Computed values

Y₅ScAl₂O₂ (Amm2) | SOGGA | electronic density of states near the Fermi level (within about 0.2 eV) 0.742 states/eV per atom
MgTaCu₄ (F4̄3m) | LDA | electronic density of states near the Fermi level (within about 0.2 eV) 0.711 states/eV per atom
VFeCoAg (Pmmm) | LDA (remark: doubtful) | electronic density of states near the Fermi level (within about 0.2 eV) 0.881 states/eV per atom | Fermi velocity averaged over the Fermi surface 1.880 10⁵ m/s | near-EF spin polarization -81.64 % | maximum local spin moment 1.375 Bohr magnetons
TaPd₂Al (P6₃/mmc) | r²SCAN+rVV10 | electronic density of states near the Fermi level (within about 0.2 eV) 0.590 states/eV per atom
AgAl₄ (R3̄m) | optB88-vdW | electronic density of states near the Fermi level (within about 0.2 eV) 0.322 states/eV per atom
NbNi3 (Pmmn) | LDA | electronic density of states near the Fermi level (within about 0.2 eV) 0.649 states/eV per atom
VNbWRu₃ (P4mm) | TPSS | electronic density of states near the Fermi level (within about 0.2 eV) 0.944 states/eV per atom
lanthanum disilicide (I4₁/amd), cell parameters taken from YSi₂ | GGA-PBEsol | electronic density of states near the Fermi level (within about 0.2 eV) 0.442 states/eV per atom
MgSc₂Fe (P4/mmm) | AM05 | electronic density of states near the Fermi level (within about 0.2 eV) 0.484 states/eV per atom
Ca₄Pd₃PtZn₂ (C2) | r²SCAN | electronic density of states near the Fermi level (within about 0.2 eV) 0.384 states/eV per atom | modulus of rigidity (Hill average) 30.10 GPa | VRH Young's modulus 79.38 GPa | Hill-averaged Poisson ratio 0.319 | longitudinal acoustic velocity (polycrystalline average) 4.223 km/s | isotropic aggregate VS 2.179 km/s
TiPtTe₄ (P2/m), 6 GPa | r²SCAN+rVV10 | electronic density of states near the Fermi level (within about 0.2 eV) 0.525 states/eV per atom
Au₂Cu₃NiBi₂ (Amm2) | r²SCAN | electronic density of states near the Fermi level (within about 0.2 eV) 0.401 states/eV per atom
rubidium (Im3̄m) | LDA | electronic density of states near the Fermi level (within about 0.2 eV) 0.891 states/eV per atom | Fermi velocity averaged over the Fermi surface 7.057 10⁵ m/s
Ru₃PtNiAl₅ (P4mm), shear strain of +3% between the [001] and [100] directions | HSE | electronic density of states near the Fermi level (within about 0.2 eV) 0.221 states/eV per atom | E_strain 4.095 meV per atom | shear stress 3.340 GPa
Ba₂Fe₂OSe₂F₂ (I4/mmm) | PBEsol+SOC | electronic density of states near the Fermi level (within about 0.2 eV) 0.353 states/eV per atom | maximum local spin moment 3.439 Bohr magnetons | maximum absolute local orbital moment 0.069 Bohr magnetons
Sn₂HgBi₂ (I4/mmm) | r²SCAN+SOC | electronic density of states near the Fermi level (within about 0.2 eV) 0.368 states/eV per atom
1T-TaS2 (P-3m1) | LAK | electronic density of states near the Fermi level (within about 0.2 eV) 0.487 states/eV per atom | Fermi velocity averaged over the Fermi surface 5.496 10⁵ m/s
Tm₃PbB (Pm3̄m) | GGA-PBEsol | electronic density of states near the Fermi level (within about 0.2 eV) 4.993 states/eV per atom | near-EF spin polarization -84.63 % | maximum local spin moment 1.450 Bohr magnetons
MgTiAg₄ (Cmmm) | LDA | electronic density of states near the Fermi level (within about 0.2 eV) 0.504 states/eV per atom
Ti₅W (P6/mmm) | optB88-vdW | electronic density of states near the Fermi level (within about 0.2 eV) 1.147 states/eV per atom
Pt₃TeSe₃S₂ (Cm) | HSE | electronic density of states near the Fermi level (within about 0.2 eV) 0.090 states/eV per atom
TaNbCo₄Mo₂ (P4̄m2), (001)-plane biaxial strain: +1.5% | LAK | electronic density of states near the Fermi level (within about 0.2 eV) 1.301 states/eV per atom
MgZn4Se2Te3 (C2/m), at 1.5 GPa | r²SCAN | electronic density of states near the Fermi level (within about 0.2 eV) 0.232 states/eV per atom
TaNi₇ (I4/mmm) | AM05 | electronic density of states near the Fermi level (within about 0.2 eV) 1.268 states/eV per atom
MoAlO₂ (R3̄m), 16 GPa | rSCAN | electronic density of states near the Fermi level (within about 0.2 eV) 0.231 states/eV per atom | Fermi velocity averaged over the Fermi surface 7.062 10⁵ m/s
Ta₂GaSe₂ (R3̄m), (0001)-plane biaxial strain: +0.75% | r²SCAN+D3(BJ) | electronic density of states near the Fermi level (within about 0.2 eV) 0.430 states/eV per atom | E_strain 1.200 meV per atom | average in-plane normal stress (+ tensile, − compressive) 1.311 GPa
NbMoAl₆ (P4/mmm), uniaxially strained by -1.5% along [001] | r²SCAN+SOC | electronic density of states near the Fermi level (within about 0.2 eV) 0.437 states/eV per atom | E_strain 2.637 meV per atom | applied uniaxial stress (σ > 0 for tension) -3.690 GPa
Co₅Ni (Cmmm), uniaxially strained by -0.8% along [100] | GGA-PBEsol | electronic density of states near the Fermi level (within about 0.2 eV) 1.108 states/eV per atom | near-EF spin polarization -72.78 % | maximum local spin moment 1.677 Bohr magnetons | E_strain 0.366 meV per atom | applied uniaxial stress (σ > 0 for tension) -1.450 GPa
TiSTe (P2/m) | r²SCAN+rVV10 | electronic density of states near the Fermi level (within about 0.2 eV) 0.277 states/eV per atom | modulus of rigidity (Hill average) 20.88 GPa | VRH Young's modulus 51.98 GPa | Hill-averaged Poisson ratio 0.245
GeRhF6 (R-3) | LDA | electronic density of states near the Fermi level (within about 0.2 eV) 0.460 states/eV per atom | near-EF spin polarization 97.79 % | maximum local spin moment 0.769 Bohr magnetons
Ni₃P₂ (P4̄m2), uniaxially strained by +3% along [100] | r²SCAN | electronic density of states near the Fermi level (within about 0.2 eV) 0.724 states/eV per atom | E_strain 3.427 meV per atom | applied uniaxial stress (σ > 0 for tension) 2.533 GPa
AgAuNiSb (P3m1) | r²SCAN | electronic density of states near the Fermi level (within about 0.2 eV) 0.428 states/eV per atom | Fermi velocity averaged over the Fermi surface 6.128 10⁵ m/s